Calculated properties

* NiPd<sub>2</sub>Zn<sub>3</sub> (space group No. 123): SevenNet-0 (machine-learned potential) (remark: doubtful: it relaxed to a cell whose proportions differ from the given one's by over 8%) bulk modulus 135 GPa
* IrSiSr (space group No. 129): HSEsol density of states within about 0.2 eV of the Fermi level 0.406 states/eV per atom
* B<sub>3</sub>V (space group No. 166): PET-MAD-S 1.6 (machine-learned potential) (remark: without LO-TO splitting) top optical phonon 975 cm-1
* La6P5S (space group C2/m), (010) surface, 18.9 Å film: HSE density of states within about 0.2 eV of the Fermi level 0.217 states/eV per atom
* AuCuSr<sub>2</sub> (space group No. 11), Hf-on-Sr substitution (next to 3 Au and 4 Cu), 1 in 16: BEEF-vdW density of states within about 0.4 eV of the Fermi level 0.586 states/eV per atom
* Bi<sub>2</sub>O<sub>2</sub>Te (bismuth oxytelluride) (space group No. 139), Cl-on-Te substitution, 1 in 5: r²SCAN density of states within about 0.4 eV of the Fermi level 0.129 states/eV per atom
* ScZn<sub>2</sub>Zr (space group No. 123), (110) surface plane, 11.5 Å film: r²SCAN density of states within about 0.2 eV of the Fermi level 0.758 states/eV per atom
* AgAuSc (space group No. 129), (100) surface plane, 3.5 Å film: HSE work function 4.0 eV